## C49 hafnium digermanide, (001) plane strained biaxially by +0.75%
HISS results
computed band gap E$_g$: 0.00 eV
expt.: unstrained HfGe2 (Cmcm): band gap = 0 eV (a metal, no gap)

## hexagonal strontium iridium arsenide SrIrAs [P6$_3$/mmc, No. 194]
HSE06 results
DOS within ~0.2 eV of E$_F$: 0.646 states/eV per atom
Voigt–Reuss–Hill shear modulus: 37.81 GPa
Hill-averaged Young's modulus: 99.57 GPa
c$_{11}$: 203.0 GPa
c$_{12}$: 122.3 GPa
c$_{13}$: 38.22 GPa